Calculated properties

At the r²SCAN+SOC level, tetragonal ordered CdS$_{0.25}$Se$_{0.5}$Te$_{0.25}$ (I-42m) (remark: doubtful: it includes the strain energy of another functional's geometry) shows a ΔE$_{f}$ of -0.72 eV per atom.
According to rev-vdW-DF2, Cd2AsBr (I-42d, no. 122) (remark: doubtful: it includes the strain energy of another functional's geometry) has a ΔE$_{f}$ of -0.41 eV per atom.
According to DFT (PBEsol), tetragonal ordered Mg$_{0.8}$Zn$_{0.2}$S$_{0.8}$Te$_{0.2}$ (I-4) has a ΔE$_{f}$ of -1.15 eV per atom.
According to r2SCAN meta-GGA, trigonal Zr$_{2}$YN$_{3}$ (P-3m1) has a ΔE$_{f}$ of -1.97 eV per atom.
According to DFT (PBEsol), trigonal WAlYSe$_{6}$ (P312) has a ΔE$_{f}$ of -0.70 eV per atom.
At the r²SCAN+SOC level, hexagonal SnAu$_{4}$Lu (P6/mmm) shows a ΔE$_{f}$ of -0.42 eV per atom.
At the r2SCAN meta-GGA level, monoclinic ordered Mg$_{0.2}$Hg$_{0.8}$S$_{0.2}$Se$_{0.2}$Te$_{0.6}$ (Cm) shows a ΔE$_{f}$ of -0.43 eV per atom.
According to optB86b-vdW, ScIrCoIn (F-43m) has a ΔE$_{f}$ of -0.47 eV per atom.
According to vdW-DF-C09, orthorhombic Hg$_{2}$Cd$_{5}$S$_{6}$Se (Imm2) (remark: doubtful: it includes the strain energy of another functional's geometry) has a ΔE$_{f}$ of -0.60 eV per atom.
At the r2SCAN meta-GGA level, hexagonal ZnNaP (P6$_{3}$/mmc) (remark: doubtful: it includes the strain energy of another functional's geometry) shows a ΔE$_{f}$ of -0.56 eV per atom.
At the RPA@PBEsol level, cubic GaFeSi (F-43m) (remark: doubtful: it includes the strain energy of another functional's geometry) shows a ΔE$_{f}$ of 0.03 eV per atom.
At the DFT (PBEsol) level, CdMgSSe (Cm) shows a ΔE$_{f}$ of -0.96 eV per atom.
According to vdW-DF3-opt2, rhombohedral KAgH$_{2}$ (R3m) has a ΔE$_{f}$ of 0.25 eV per atom.
At the HSE06 hybrid DFT level, hexagonal Ga$_{2}$Cu$_{2}$ZrY (P-6m2) shows a ΔE$_{f}$ of -0.54 eV per atom.
According to PET-MAD-S 1.6 (machine-learned potential), monoclinic InSc$_{2}$Y$_{3}$N$_{6}$ (P2/m) has a ΔE$_{f}$ of -1.68 eV per atom.
According to r²SCAN-L, hexagonal PtCo$_{3}$Mo$_{2}$ (P-6m2) (remark: doubtful: it includes the strain energy of another functional's geometry) has a ΔE$_{f}$ of 0.15 eV per atom.
At the DFT (PBEsol) level, monoclinic ordered Mg$_{0.5}$Hg$_{0.5}$O (C2/c) shows a ΔE$_{f}$ of -1.54 eV per atom.
According to TPSS, cubic Cu$_{2}$ScLa (Fm-3m) has a ΔE$_{f}$ of -0.07 eV per atom.
At the HSE06 hybrid DFT level, MgIrZn (Imma) (remark: doubtful: it includes the strain energy of another functional's geometry) shows a ΔE$_{f}$ of -0.38 eV per atom.
According to DFT (PBEsol), Sc2SnN (R-3m) has a ΔE$_{f}$ of -1.40 eV per atom.
According to PET-OMat-S+D3(BJ) (machine-learned potential), cubic RuTiLiAs (F-43m) has a ΔE$_{f}$ of -0.67 eV per atom.
At the PET-OMat-S (machine-learned potential) level, Cd3Hg3S2Se4 (P-3m1) shows a ΔE$_{f}$ of -0.26 eV per atom.
At the MACE-MPA-0 (machine-learned potential) level, rhombohedral NbHfSiN (R3m) shows a ΔE$_{f}$ of -0.92 eV per atom.
At the rVV10 level, rhombohedral Y$_{3}$N$_{2}$ (R-3m) shows a ΔE$_{f}$ of -1.42 eV per atom.